Simulation summary

| Formula | Space group | Case | Theory | Remark | Result |
|---|---|---|---|---|---|
| hydroxylated monoclinic HfO2(-111), with 2.3 terminal OH and 2.3 bridging OH per nm² | - | band of the bend of OH bonded to two Hf (the 2nd highest in wavenumber of 5 such; one mode per cell) at the reacting site after the step O-H* + HfBr4 → O-HfBr3* + HBr, 1.3 nm² cell | GGA-PBEsol | such values missed their lab check in r2SCAN+rVV10; the product may have lower forms | harmonic frequency ω 1031 1/cm |
| β-Si3N4 | - | C interstitial defect, charge +3, Cs symmetry, local vibrational mode: the highest of 3 | r²SCAN | - | harmonic frequency ω 1230 1/cm; harmonic frequency with ¹³C substituted for ¹²C at the defect C atom 1200 1/cm |
| α-cristobalite SiO2(101) slab bearing 4.9 single silanols (≡Si-OH) per square nanometer of surface | - | band of the O-H stretch of weakly hydrogen-bonded OH bonded to Si (one mode per cell) at the reacting site after the step Mo(CO)6 → Mo(CO)5* + CO, 1.6 nm² cell | r²SCAN+rVV10 | such values missed their lab check in r2SCAN+rVV10; the product may have lower forms | harmonic frequency ω 3807 1/cm; harmonic wavenumber with deuterium substituted for hydrogen 2772 1/cm |
| diamond cubic Si | Fd-3m | B on Si's site next to Sn on Si's site, charge -1, C3v symmetry, local vibrational mode: the 2nd highest of 2 | RPBE at r²SCAN's lattice | - | harmonic vibrational frequency (64-site supercell, single k-point) 542 1/cm |
| 4H-SiC | #186 | defect pair of the C self-interstitial and a N interstitial defect, 4H polytype, charge -1, C1 symmetry, local vibrational mode: the 2nd highest of 7, shared by the defect's N and C | RPBE at r²SCAN's lattice | - | harmonic frequency ω 1232 1/cm |
| α-Al2O3 | #167 | defect pair of a C-on-Al substitution and an Al-site vacancy, charge -3, C3 symmetry, local vibrational mode: the 2nd highest of 2 | r²SCAN | its lab check passed, but had no case like this | harmonic frequency ω 961 1/cm; harmonic frequency with ¹³C substituted for ¹²C at the defect C atom 955 1/cm |